Calculated properties

crystal & symmetry & theory & remark & ΔH$_{mix}$ relative to PtPd$_{3}$ (Pm-3m) and PtFe$_{3}$ (Pm-3m) [meV/atom] \\
\hline
PdFe$_{5}$Pt$_{2}$ & I4/mmm, tetragonal & vdW-DF-cx & doubtful: it includes the strain energy of another functional's geometry & -34.84 \\